First-principles data

compound; case; theory; remark; result
interstitial F in amorphous In-Zn oxide (In:Zn = 1:5); Fermi level at the conduction band minimum, against ½F2; HSE06 (relaxed in HSE06); "a learned potential made the glass; not checked against measurements"; site-to-site standard deviation of the formation energy in charge state -1 0.36 eV
a-InGaZnO (In:Ga:Zn = 5:1:3) with one O atom replaced by F; E_F at the conduction band edge, referenced to half the total energies of F₂ and O₂; DFT-r2SCAN; "a learned potential made the glass; not checked against measurements; some sites trap no further electrons"; site-to-site standard deviation of the formation energy in charge state +1 0.45 eV
a-InGaZnO (In:Ga:Zn = 4:1:1) with one O atom replaced by N; E_F at the conduction band edge, referenced to half the total energies of N₂ and O₂; DFT-r2SCAN; "a learned potential made the glass; not checked against measurements, and a related check on crystals missed; a single hole may be bound too weakly"; site-to-site standard deviation of the formation energy in charge state 0 0.18 eV
F_O in amorphous In-Ga oxide (In:Ga = 2:1); E_F at the conduction band edge, referenced to half the total energies of F₂ and O₂; HSE06 (relaxed in HSE06); "a learned potential made the glass; not checked against measurements"; site-to-site standard deviation of the formation energy in charge state +1 0.36 eV
interstitial F in amorphous In-Ga oxide (In:Ga = 1:1); Fermi level at the conduction band minimum, against ½F2; HISS; "a learned potential made the glass; not checked against measurements"; site-to-site standard deviation of the formation energy in charge state -1 0.20 eV
interstitial H in non-crystalline In-Ga oxide of metal ratio In:Ga = 1:5; E_F − E_CBM = 0, Δμ = 0 with respect to ½H₂; DD-PBE0; "a learned potential made the glass; not checked against measurements; some of its traps are shallow in r2SCAN, and may ionise in a larger cell"; site-to-site standard deviation of the formation energy in charge state -1 0.35 eV
O-site F dopant in low-density a-InGaZnO₄ (5.24 g/cc); E_F at the conduction band edge, referenced to half the total energies of F₂ and O₂; HSE06 (relaxed in HSE06); "a learned potential made the glass; not checked against measurements"; site-to-site standard deviation of the formation energy in charge state +1 0.27 eV
interstitial hydrogen in amorphous indium gallium zinc oxide (In:Ga:Zn = 5:1:6); E_F − E_CBM = 0, Δμ = 0 with respect to ½H₂; HSE06 (relaxed in HSE06); "a learned potential made the glass; not checked against measurements"; "site-to-site standard deviation of the formation energy in charge state +1 0.18 eV; site-to-site spread (1σ) in the formation energy of the -1 state with only the hydride counted for the -1 state 0.29 eV"